First-principles data

* a-InGaZnO4 at a low density of 5.53 g/cm³, O atom (bonded to 1 In, 1 Ga and 2 Zn at 1.83 to 2.19 Å), defect-free quenched configuration #8: r²SCAN (remark: such values missed their lab check; a learned potential made the glass) ¹⁷O quadrupole coupling constant (C_Q) -2.25 MHz, asymmetry parameter of the nuclear quadrupole interaction 0.45